| crystal | symmetry | case | theory | remark | E_form [eV] |
|---|---|---|---|---|---|
| ordered Sc0.875In0.125N | Pmmm | neutral antisite indium on the scandium sublattice (InSc) (site 1 of 4), 32-atom cell, from the pure elements | MACE-MPA-0 (machine-learned potential) | - | 4.50 |
| HfIr9Sc2 | P4/mmm | neutral oxygen interstitial defect (O_i), 24-atom cell, from the pure elements | DFT-HSE06 | doubtful: it includes the strain energy of another functional's geometry | -0.27 |
| Ru2InSn | P4/mmm | neutral Sn vacancy, 32-atom cell, from the pure elements | PET-OMat-S (machine-learned potential) | - | 3.06 |
| AlCoLiTa | F-43m | neutral antisite aluminum on the tantalum sublattice (AlTa), 32-atom cell, from the pure elements | r²SCAN+rVV10 | - | 0.84 |
| Al7As4GaSb4 | R3m | neutral antisite gallium on the antimony sublattice (GaSb) (site 1 of 4), 48-atom cell, from the pure elements | SevenNet-0 (machine-learned potential) | - | 1.00 |
| MnO6SrTe | P312 | neutral oxygen vacancy (VO), 27-atom cell, from the pure elements | DFT-PBEsol | - | 3.00 |
| As2MnSc6 | P-62m | neutral oxygen interstitial defect (O_i), 27-atom cell, from the pure elements | DFT-PBEsol | - | -5.27 |
| NbSc2Zn | P4/mmm | neutral antisite scandium on the zinc sublattice (ScZn), 32-atom cell, from the pure elements | DFT-r2SCAN | - | 1.99 |
| As6GaIn6P | Imm2 | neutral arsenic vacancy (VAs) (site 6 of 6), 28-atom cell, from the pure elements | TM | doubtful: it includes the strain energy of another functional's geometry | 2.17 |
| Al6Cu2IrRu3 | P4mm | neutral aluminum vacancy (VAl) (site 5 of 6), 48-atom cell, from the pure elements | PET-MAD-S 1.6 (machine-learned potential) | - | 1.19 |
| Bi2O2ClBr | - | neutral Br-on-Cl antisite in a sheet, under -2% of biaxial strain in its plane, 24-atom cell, from the pure elements | SevenNet-0 (machine-learned potential) | - | 0.33 |
| Ga2In2O8Sn | C2/m | neutral antisite tin on the indium sublattice (SnIn), 39-atom cell, from the pure elements | DFT-PBEsol | - | 0.58 |